Relaxed structures from a DFT study of cleavage through a sheet of Hf on Rh sites in the (111) plane of Rh (Fm-3m); 4.0 Hf per nm² or 1 per 4 primitive cells of the plane, neutral cell, cut between atomic planes 2.19 Å apart

They can include metastable forms, forms that only their symmetry keeps from distorting, and reference structures, such as a clean host or a free molecule. Many lattices were held, and may come from another functional. Learned potentials proposed many of the starting structures, and made any amorphous part.

A slab (1 Hf and 27 Rh atoms), relaxed in r2SCAN with the first 4 atoms held:
28
Lattice="5.3743 0 0 2.6871 4.6543 0 0 0 25.7" pbc="T T F"
Rh 1.344 0.775 12.832
Rh 4.031 0.775 12.832
Rh 2.688 3.102 12.832
Rh 5.375 3.102 12.832
Rh 1.344 0.775 6.287
Rh 4.031 0.775 6.297
Rh 2.687 3.102 6.297
Rh 5.375 3.102 6.297
Rh 2.689 1.552 8.44
Rh 5.373 1.552 8.44
Rh 4.031 3.876 8.44
Rh 6.718 3.878 8.445
Rh 0.001 0 10.617
Rh 2.687 0 10.617
Rh 1.344 2.326 10.617
Rh 4.031 2.326 10.63
Rh 6.718 3.878 14.98
Rh 2.689 1.552 15.052
Rh 5.373 1.552 15.052
Rh 4.031 3.876 15.052
Rh 0.005 0.002 17.23
Rh 2.683 0.002 17.23
Rh 1.344 2.321 17.23
Rh 4.031 2.326 17.282
Rh 4.031 0.791 19.411
Rh 2.702 3.094 19.411
Rh 5.361 3.094 19.411
Hf 1.344 0.775 19.541

A periodic cell of the crystal with a sheet of the guest (HfRh27), relaxed in r2SCAN:
{"group": "R-3m", "cell": {"a": 5.374, "c": 46.489}, "sites": [["Hf", "3a", 0, 0, 0], ["Rh", "6c", 0, 0, 0.1431], ["Rh", "6c", 0, 0, 0.2859], ["Rh", "6c", 0, 0, 0.4303], ["Rh", "9e", 0, 0.5, 0], ["Rh", "18h", 0.0004, 0.5002, 0.4288], ["Rh", "18h", 0.0008, 0.5004, 0.857], ["Rh", "18h", 0.0027, 0.5013, 0.285]]}
